Relaxed structures from a DFT study of CH2OH adsorbed on Ru(0001) precovered with 11.8 O per nm²

They can include metastable forms and reference structures, such as a clean host or a free molecule. Learned potentials proposed many of the starting structures, and made any amorphous part.

A slab (CH3O13Ru64), relaxed in rev-vdW-DF2 with the first 32 atoms held:
81
Lattice="10.8425 0 0 -5.4212 9.3898 0 0 0 22.5" pbc="T T F"
Ru 0 1.565 6
Ru 2.711 1.565 6
Ru 5.421 1.565 6
Ru 8.132 1.565 6
Ru -1.355 3.912 6
Ru 1.355 3.912 6
Ru 4.066 3.912 6
Ru 6.777 3.912 6
Ru -2.711 6.26 6
Ru 0 6.26 6
Ru 2.711 6.26 6
Ru 5.421 6.26 6
Ru -4.066 8.607 6
Ru -1.355 8.607 6
Ru 1.355 8.607 6
Ru 4.066 8.607 6
Ru 1.355 0.783 8.138
Ru 4.066 0.783 8.138
Ru 6.777 0.783 8.138
Ru 9.487 0.783 8.138
Ru 0 3.13 8.138
Ru 2.711 3.13 8.138
Ru 5.421 3.13 8.138
Ru 8.132 3.13 8.138
Ru -1.355 5.477 8.138
Ru 1.355 5.477 8.138
Ru 4.066 5.477 8.138
Ru 6.777 5.477 8.138
Ru -2.711 7.825 8.138
Ru 0 7.825 8.138
Ru 2.711 7.825 8.138
Ru 5.421 7.825 8.138
Ru 8.124 1.552 10.249
Ru 4.056 3.94 10.248
Ru -4.092 8.6 10.248
Ru 5.432 1.547 10.278
Ru -0.011 1.567 10.274
Ru 2.706 1.566 10.25
Ru -1.356 3.913 10.252
Ru 1.347 3.922 10.276
Ru 6.774 3.915 10.275
Ru 2.718 6.249 10.267
Ru -2.716 6.263 10.275
Ru 0.011 6.274 10.252
Ru 5.399 6.272 10.267
Ru -1.336 8.607 10.279
Ru 1.334 8.62 10.301
Ru 4.079 8.605 10.264
Ru 1.32 0.827 12.405
Ru 9.522 0.811 12.394
Ru 0.032 3.111 12.38
Ru 2.658 3.138 12.398
Ru 5.42 3.118 12.406
Ru 8.159 3.231 12.407
Ru -1.432 5.409 12.401
Ru 1.347 5.431 12.406
Ru 6.875 5.422 12.421
Ru -2.703 7.834 12.409
Ru 4.078 0.777 12.528
Ru 6.785 0.82 12.495
Ru 4.065 5.46 12.468
Ru -0.027 7.8 12.494
Ru 2.709 7.826 12.488
Ru 5.437 7.836 12.467
O 8.225 1.678 13.634
O 4.051 3.879 13.635
O -0.057 6.125 13.633
O 5.519 6.205 13.638
O -4.051 8.643 13.64
O 2.605 1.623 13.682
O 5.463 1.644 13.714
O 2.676 6.198 13.679
O -1.402 8.534 13.713
O 1.35 8.61 13.686
O 4.106 8.674 13.68
O -2.693 4.686 13.817
C 0.011 3.115 14.605
H -0.774 3.847 14.834
H -0.275 2.086 14.871
H 1.829 2.788 15.192
O 1.191 3.532 15.177

A slab (CH3O13Ru64), relaxed in rev-vdW-DF2 with the first 32 atoms held:
81
Lattice="10.8425 0 0 -5.4212 9.3898 0 0 0 22.5" pbc="T T F"
Ru 0 1.565 6
Ru 2.711 1.565 6
Ru 5.421 1.565 6
Ru 8.132 1.565 6
Ru -1.355 3.912 6
Ru 1.355 3.912 6
Ru 4.066 3.912 6
Ru 6.777 3.912 6
Ru -2.711 6.26 6
Ru 0 6.26 6
Ru 2.711 6.26 6
Ru 5.421 6.26 6
Ru -4.066 8.607 6
Ru -1.355 8.607 6
Ru 1.355 8.607 6
Ru 4.066 8.607 6
Ru 1.355 0.783 8.138
Ru 4.066 0.783 8.138
Ru 6.777 0.783 8.138
Ru 9.487 0.783 8.138
Ru 0 3.13 8.138
Ru 2.711 3.13 8.138
Ru 5.421 3.13 8.138
Ru 8.132 3.13 8.138
Ru -1.355 5.477 8.138
Ru 1.355 5.477 8.138
Ru 4.066 5.477 8.138
Ru 6.777 5.477 8.138
Ru -2.711 7.825 8.138
Ru 0 7.825 8.138
Ru 2.711 7.825 8.138
Ru 5.421 7.825 8.138
Ru 1.354 3.905 10.232
Ru 4.065 3.909 10.244
Ru 5.422 6.264 10.247
Ru 4.073 8.608 10.234
Ru 0 1.566 10.276
Ru 2.704 1.572 10.271
Ru 5.42 1.573 10.264
Ru 8.121 1.573 10.269
Ru -1.367 3.915 10.268
Ru 6.774 3.914 10.292
Ru -2.72 6.26 10.262
Ru -0.012 6.267 10.273
Ru 2.704 6.263 10.323
Ru -4.077 8.61 10.274
Ru -1.359 8.612 10.253
Ru 1.342 8.614 10.274
Ru 1.351 0.783 12.394
Ru 4.005 0.796 12.413
Ru 9.527 0.79 12.403
Ru 0.018 3.088 12.408
Ru 2.692 3.118 12.386
Ru 1.376 5.486 12.427
Ru 4.032 5.493 12.404
Ru 2.712 7.802 12.426
Ru 5.425 7.849 12.398
Ru -2.752 7.864 12.405
Ru 6.77 0.782 12.51
Ru 5.387 3.121 12.477
Ru 8.159 3.115 12.478
Ru -1.357 5.478 12.504
Ru 6.765 5.511 12.478
Ru 0.014 7.814 12.489
O 1.371 3.852 13.65
O 4.119 8.626 13.645
O 5.317 1.553 13.69
O 8.213 1.55 13.681
O -1.299 3.848 13.681
O 3.986 3.926 13.659
O 6.771 3.915 13.665
O 0.058 6.244 13.694
O -2.748 6.348 13.684
O 5.364 6.317 13.657
O 1.395 8.562 13.694
O -1.454 8.665 13.674
C 1.282 0.823 14.626
H 0.238 1.046 14.876
H 1.96 1.655 14.87
H -2.823 8.889 15.158
O -3.794 9.014 15.205

A slab (CH3O13Ru64), relaxed in rev-vdW-DF2 with the first 32 atoms held:
81
Lattice="10.8425 0 0 -5.4212 9.3898 0 0 0 22.5" pbc="T T F"
Ru 0 1.565 6
Ru 2.711 1.565 6
Ru 5.421 1.565 6
Ru 8.132 1.565 6
Ru -1.355 3.912 6
Ru 1.355 3.912 6
Ru 4.066 3.912 6
Ru 6.777 3.912 6
Ru -2.711 6.26 6
Ru 0 6.26 6
Ru 2.711 6.26 6
Ru 5.421 6.26 6
Ru -4.066 8.607 6
Ru -1.355 8.607 6
Ru 1.355 8.607 6
Ru 4.066 8.607 6
Ru 1.355 0.783 8.138
Ru 4.066 0.783 8.138
Ru 6.777 0.783 8.138
Ru 9.487 0.783 8.138
Ru 0 3.13 8.138
Ru 2.711 3.13 8.138
Ru 5.421 3.13 8.138
Ru 8.132 3.13 8.138
Ru -1.355 5.477 8.138
Ru 1.355 5.477 8.138
Ru 4.066 5.477 8.138
Ru 6.777 5.477 8.138
Ru -2.711 7.825 8.138
Ru 0 7.825 8.138
Ru 2.711 7.825 8.138
Ru 5.421 7.825 8.138
Ru 8.101 1.547 10.243
Ru 2.733 1.554 10.243
Ru -0.001 6.296 10.24
Ru 5.418 6.263 10.245
Ru 5.423 1.531 10.276
Ru -0.002 1.567 10.257
Ru -1.353 3.912 10.262
Ru 1.353 3.912 10.261
Ru 4.069 3.927 10.272
Ru 6.767 3.926 10.269
Ru -2.725 6.26 10.271
Ru 2.726 6.258 10.271
Ru -4.079 8.594 10.27
Ru -1.324 8.622 10.277
Ru 1.323 8.626 10.275
Ru 4.076 8.595 10.272
Ru 1.266 0.772 12.375
Ru 9.569 0.785 12.392
Ru -0.006 3.134 12.368
Ru 2.671 3.217 12.392
Ru 5.418 3.209 12.417
Ru 8.162 3.215 12.38
Ru -1.406 5.405 12.391
Ru 1.398 5.41 12.392
Ru -2.779 7.788 12.416
Ru 2.772 7.79 12.421
Ru 4.055 0.791 12.459
Ru 6.795 0.794 12.47
Ru -0.002 7.802 12.472
Ru 4.005 5.446 12.641
Ru 6.815 5.457 12.638
Ru 5.418 7.891 12.643
O 2.624 1.611 13.563
O 8.226 1.629 13.594
O -0.005 6.149 13.6
O 5.422 1.668 13.651
O -1.445 8.558 13.651
O 1.44 8.559 13.656
O -0.005 0.143 13.835
O -2.608 4.634 13.814
O 2.586 4.633 13.825
O 5.417 4.609 13.826
O -3.994 7.09 13.827
O 3.988 7.087 13.827
C -0.134 3.213 14.621
H -1.195 2.97 14.772
H 0.118 4.256 14.842
H 0.408 1.461 15.224
O 0.725 2.39 15.281

A slab (CH3O13Ru64), relaxed in rev-vdW-DF2 with the first 32 atoms held:
81
Lattice="10.8425 0 0 -5.4212 9.3898 0 0 0 22.5" pbc="T T F"
Ru 0 1.565 6
Ru 2.711 1.565 6
Ru 5.421 1.565 6
Ru 8.132 1.565 6
Ru -1.355 3.912 6
Ru 1.355 3.912 6
Ru 4.066 3.912 6
Ru 6.777 3.912 6
Ru -2.711 6.26 6
Ru 0 6.26 6
Ru 2.711 6.26 6
Ru 5.421 6.26 6
Ru -4.066 8.607 6
Ru -1.355 8.607 6
Ru 1.355 8.607 6
Ru 4.066 8.607 6
Ru 1.355 0.783 8.138
Ru 4.066 0.783 8.138
Ru 6.777 0.783 8.138
Ru 9.487 0.783 8.138
Ru 0 3.13 8.138
Ru 2.711 3.13 8.138
Ru 5.421 3.13 8.138
Ru 8.132 3.13 8.138
Ru -1.355 5.477 8.138
Ru 1.355 5.477 8.138
Ru 4.066 5.477 8.138
Ru 6.777 5.477 8.138
Ru -2.711 7.825 8.138
Ru 0 7.825 8.138
Ru 2.711 7.825 8.138
Ru 5.421 7.825 8.138
Ru -0.001 1.563 10.247
Ru 6.767 3.916 10.245
Ru -4.068 8.61 10.243
Ru 1.356 8.604 10.247
Ru 2.709 1.572 10.26
Ru 5.417 1.584 10.265
Ru 8.124 1.59 10.276
Ru -1.391 3.914 10.283
Ru 1.358 3.916 10.26
Ru 4.057 3.916 10.277
Ru -2.724 6.261 10.268
Ru 0.009 6.269 10.266
Ru 2.708 6.253 10.262
Ru 5.414 6.258 10.258
Ru -1.353 8.607 10.295
Ru 4.064 8.603 10.282
Ru 9.494 0.793 12.327
Ru -0.01 3.122 12.313
Ru 1.307 0.78 12.397
Ru 6.821 0.775 12.381
Ru -1.354 5.457 12.413
Ru 2.747 7.858 12.402
Ru 5.396 7.857 12.401
Ru 4.072 0.78 12.489
Ru 2.687 3.114 12.484
Ru 5.45 3.118 12.469
Ru 8.255 3.062 12.515
Ru 1.339 5.455 12.482
Ru 4.063 5.501 12.471
Ru 6.807 5.464 12.465
Ru -2.712 7.83 12.507
Ru 0.032 7.832 12.516
O 2.629 1.544 13.668
O 5.517 1.552 13.665
O 1.225 3.826 13.681
O 4.074 3.917 13.678
O 6.853 3.878 13.658
O -2.676 6.203 13.684
O -0.029 6.196 13.685
O 2.729 6.328 13.672
O 5.417 6.319 13.657
O -1.343 8.617 13.706
O -4.188 8.67 13.676
O 1.53 8.701 13.711
O 9.343 1.007 14.483
C 8.855 2.378 14.488
H 8.609 0.407 14.746
H -1.18 2.998 14.898
H 7.945 2.449 15.097

A slab (CH3O13Ru64), relaxed in rev-vdW-DF2 with the first 32 atoms held:
81
Lattice="10.8425 0 0 -5.4212 9.3898 0 0 0 22.5" pbc="T T F"
Ru 0 1.565 6
Ru 2.711 1.565 6
Ru 5.421 1.565 6
Ru 8.132 1.565 6
Ru -1.355 3.912 6
Ru 1.355 3.912 6
Ru 4.066 3.912 6
Ru 6.777 3.912 6
Ru -2.711 6.26 6
Ru 0 6.26 6
Ru 2.711 6.26 6
Ru 5.421 6.26 6
Ru -4.066 8.607 6
Ru -1.355 8.607 6
Ru 1.355 8.607 6
Ru 4.066 8.607 6
Ru 1.355 0.783 8.138
Ru 4.066 0.783 8.138
Ru 6.777 0.783 8.138
Ru 9.487 0.783 8.138
Ru 0 3.13 8.138
Ru 2.711 3.13 8.138
Ru 5.421 3.13 8.138
Ru 8.132 3.13 8.138
Ru -1.355 5.477 8.138
Ru 1.355 5.477 8.138
Ru 4.066 5.477 8.138
Ru 6.777 5.477 8.138
Ru -2.711 7.825 8.138
Ru 0 7.825 8.138
Ru 2.711 7.825 8.138
Ru 5.421 7.825 8.138
Ru 4.08 3.906 10.241
Ru -0.011 1.579 10.252
Ru 2.705 1.565 10.303
Ru 5.417 1.585 10.252
Ru 8.124 1.567 10.31
Ru -1.337 3.905 10.253
Ru 1.341 3.92 10.257
Ru 6.756 3.908 10.252
Ru 0.026 6.245 10.339
Ru -2.719 6.279 10.257
Ru 2.699 6.267 10.256
Ru 5.42 6.263 10.308
Ru -4.048 8.596 10.254
Ru -1.378 8.604 10.254
Ru 1.37 8.595 10.254
Ru 4.049 8.61 10.252
Ru 1.376 0.786 12.42
Ru 4.042 0.81 12.415
Ru 6.796 0.792 12.425
Ru 9.462 0.795 12.425
Ru 2.707 3.109 12.408
Ru 8.125 3.107 12.416
Ru -1.352 5.479 12.416
Ru 4.08 5.491 12.41
Ru 6.752 5.493 12.428
Ru 0.002 7.823 12.407
Ru 5.427 7.804 12.422
Ru -0.002 3.124 12.458
Ru 5.415 3.135 12.453
Ru -2.713 7.823 12.459
Ru 2.71 7.83 12.458
Ru 1.277 5.517 12.664
O 4.054 3.922 13.647
O -1.351 8.636 13.638
O -0.001 1.544 13.65
O 5.421 1.562 13.654
O 1.396 3.8 13.698
O -1.384 3.892 13.659
O 6.778 3.919 13.655
O -2.706 6.249 13.662
O 2.819 6.287 13.697
O -4.07 8.609 13.662
O 1.358 8.621 13.686
O 4.081 8.615 13.651
C 0.544 5.802 15.042
H -0.169 4.98 15.116
H 1.579 5.616 15.336
O 0.004 6.963 15.402
H 0.666 7.691 15.357
